Simulation summary

According to HSE06, near-interface H interstitial in the o-HfO$_{2}$(100)/a-Al$_{2}$O$_{3}$ stack (6.3 Å into orthorhombic HfO$_{2}$ from interface 2, bonded to 1 O in charge state +1 and to 2 Hf in charge state -1) (remark: one site in one model; a metastable level; the H stays a proton, with its electrons on the stack's own atoms; this method missed its lab check; includes rebonding) has a vertical transition level ε$_{v}$(0 → -1) above the orthorhombic HfO$_{2}$ valence band maximum of 6.06 eV, a relaxation energy after the vertical transition from charge 0 to -1 of 3.69 eV, a vertical transition level ε$_{v}$(-1 → 0) above the orthorhombic HfO$_{2}$ valence band maximum of 0.61 eV, a relaxation energy after the vertical transition from charge -1 to 0 of 1.76 eV and a mass-weighted atomic displacement on charge capture or emission, ΔQ (0/-1) of 8.1 amu^½ Å.